Computed values

When a complex of a C substitutional on O and a Sc substitutional on Hf in monoclinic HfO₂ (P2₁/c, #14) (charge +2, spin 1/2, on the O site with 3 Hf at a mean 2.08 Å, about C1 symmetry, nucleus: Hf with 6 O at 2.03 to 2.29 Å and 1 C at 2.44 Å, 2.44 Å from the atom with the most spin) is calculated with r2SCAN on HSE06 geometries, the spin-up minus spin-down electron count in the atom's Voronoi cell is 0.051 electrons. We ran PBEsol on r2SCAN+rVV10 geometries on perovskite BaTiO₃:Y,Al (2 Y_Ba + 2 Al_Ti per 8 f.u.) (one fully relaxed SQS supercell, Cm symmetry, apc ≤ bpc ≤ cpc) (remark: not checked against measurements) and found that its mean Z*aa(Ti) is 6.35 e, its ⟨Z*bb⟩ of Ti is 6.35 e, its average dynamical effective charge of titanium in the c direction is 6.01 e, its mean Z*aa(Al) is 3.92 e, its ⟨Z*bb⟩ of Al is 3.92 e and its average dynamical effective charge of aluminum in the c direction is 3.10 e. We ran r2SCAN + Kubo-Greenwood on PBEsol geometries on a random distribution of Mg on the Ta sublattice of Ta (Im3̄m, #229) (N_defects/N_sites = 6.0/100, static ions, directional average) and found that its ρ0 is 31.1 μΩ·cm and its specific residual resistivity of the defects ρ0/c is 5.2 μΩ cm per % of sites. When one sulfur atom captured by a single vacancy in Ru (P6₃/mmc, #194) (S in 9-fold Ru coordination) is calculated with r²SCAN, the S vibrational energy ħω (lowest of three modes, frozen host lattice) is 16 meV, the intermediate ħω of the three localized S modes in a rigid host lattice is 21 meV and the energy of the highest of the three local vibrational modes of S in a frozen host lattice is 29 meV. We ran PBEsol ΔSCF on r2SCAN+rVV10 geometries on a C atom (in a molecule with no bond to the surface; bonded to 2 H and 2 C) of intact adsorbed Si(nPr)(OMe)3 on silylated SiO₂ (α-cristobalite, (101) face) with 2.4 –OSi(CH₃)₃ and 2.4 residual OH per nm² (adsorption density 0.61 nm⁻²) (remark: its lab check passed, but had no case like this; one of several forms of this termination) and found that its C 1s core-level binding energy (CLBE, from the surface's pre-adsorption vacuum level, aligned to one measured peak) is 290.23 eV. When one Ar atom in amorphous-phase MgAl₂O₄ (at one cell's bottleneck, in a ring of 4 Al, 1 Mg and 5 O atoms, centred 1.57 Å from the nearest atom of the undisturbed glass, closest contact Ar to O 2.48 Å) is calculated with r2SCAN on r2SCAN+rVV10 geometries (remark: not checked against measurements; a learned potential made the glass; bonds of the glass change; a lower path may be missing), the permeation barrier (highest point on the lowest-barrier path through the glass, relative to the free gas) is 4.72 eV and the Ea for diffusion (highest transition state on the easiest route through the glass vs. the most stable site) is 3.89 eV. When the reaction Si-O + HBr → Si-Br + H-O of one molecule with one Si-O bond in amorphous-phase Si₄O₅N₂ (attack at the Si of one SiO3N1 unit, 1.66 Å bond taken as typical, leaving O shared by 2 Si with a bridging angle of 93°) is calculated with PBE0-D3(BJ) on r2SCAN+rVV10 geometries (remark: not checked against measurements; a learned potential made the glass), the ΔE(free molecule + empty glass → pre-reaction complex) is 1.30 eV. We ran PBEsol ΔSCF on r2SCAN+rVV10 geometries on an Al atom (in C2H6Al; bonded to 2 C, and to 2 Si of the surface) of reacted AlMe3 (split into C2H6Al (on Si) and CH3 (on Si)) on unpassivated Si(111) surface in the 2×2 adatom–rest-atom structure (adsorption density 0.65 nm⁻²) (remark: not checked against measurements; the real surface's full reconstruction is left out; other products may be lower) and found that its Al 2p3/2 XPS binding energy relative to that of Al with 3 C neighbours in trimethylaluminium vapour is -2.41 eV. We ran rev-vdW-DF2//r2SCAN+rVV10 on the reaction SiH4(g) + H* → SiH3* + H2(g) (exchange with a surface group; the molecule's H atom bonds to the surface group's H atom, and the rest of the molecule stays on the surface) at a surface P atom on H-covered InP(001)-2×2 (one H on each dimer, 1.39 nm² cell) (remark: not checked against measurements) and found that its energy change on going from the separated reactants to the separated products is -0.15 eV, its energy of the separated products relative to the separated reactants, at the best site found is -0.35 eV and its reaction energy ΔE, separated reactants → adsorbed products (before desorption) is -0.19 eV. When an O atom (bonded to 2 In and 1 Ga at 1.84 to 2.13 Å) in a-InGaO (In:Ga = 1:1) (non-defective cell, melt-quench realization 8) is calculated with LAK on r2SCAN geometries (remark: such values missed their lab check; a learned potential made the glass), the nuclear quadrupole coupling constant C_Q of ¹⁷O is 5.11 MHz. We ran r²SCAN on Cu occupying Si sites at the coincidence-lattice interface of tetragonal WSi₂(110) against Ta-terminated TaN(0001) (WC structure) (preferred site, area per solute 0.71 nm², surface cell ratio 4:9, relative rotation 0.2°, residual TaN strain 3.1% / 2.3%) (remark: an idealized interface, with no sites tried inside the TaN) and found that its shortest Cu–Si interatomic distance involving the solute is 2.39 Å, its shortest Cu–Ta interatomic distance involving the solute is 2.67 Å, its shortest Cu–W interatomic distance involving the solute is 2.72 Å, its Bader charge on the Cu solute atom is -0.32 e, its local magnetic moment of the Cu solute from Hirshfeld analysis is 0.00 μB and its V_Voronoi of the Cu solute is 14.1 Å^3. We ran PBEsol on randomly placed Ni atoms on Mo sites in Mo (Im-3m) (12.0 per 100 lattice sites) and found that its minimum interatomic distance r_min for Ni-Ni pairs is 2.59 Å, its minimum interatomic distance r_min for Ni-Mo pairs is 2.55 Å and its minimum interatomic distance r_min for Mo-Mo pairs is 2.56 Å.